Computed values

## B2NP (P-4m2)
r²SCAN+D3(BJ) results
harmonic mean of the directional hole effective masses: 0.305 m_0

## ordered Sn₀.₅Si₀.₅SSe (C2)
LDA results
harmonic mean of the directional hole effective masses: 0.530 m_0
GH: 13.32 GPa
Young's modulus (Voigt–Reuss–Hill average): 33.54 GPa
νH: 0.259
isotropic aggregate VP: 3.151 km/s

## ordered Zn₀.₅Cd₀.₅SnP₁.₅Sb₀.₅ (P1)
r2SCAN results
harmonic mean of the directional hole effective masses: 0.130 m_0

## Rb₂LaBiTe₂S₂ (P2/m)
r2SCAN results
harmonic mean of the directional hole effective masses: 1.054 m_0
max. Γ phonon freq. (computed cell): 211.1 1/cm